Simulation summary

According to r2SCAN, oxygen incorporated on the phosphorus sublattice paired with silicon incorporated on the indium sublattice in zinc-blende indium monophosphide (space group F4̄3m) (net charge +2 e) (remark: such values missed their lab check, which had only other elements; one k-point can split like atoms by about 0.3 eV) has an initial-state P 2p binding-energy shift from the perfect crystal (mean over 2 atoms 2.7 Å from the defect's centre) of 0.67 eV, an initial-state P 2p binding-energy shift from the perfect crystal (one atom 2.8 Å from the defect's centre) of 0.80 eV, an initial-state In 3d binding-energy shift from the perfect crystal (one atom 2.9 Å from the defect's centre) of 1.08 eV, an initial-state In 3d binding-energy shift from the perfect crystal (mean over 2 atoms 3.9 Å from the defect's centre) of 1.09 eV, an initial-state In 3d binding-energy shift from the perfect crystal (mean over 2 atoms 4.0 Å from the defect's centre) of 0.40 eV and an initial-state P 2p binding-energy shift from the perfect crystal (mean over 2 atoms 4.2 Å from the defect's centre) of 0.41 eV.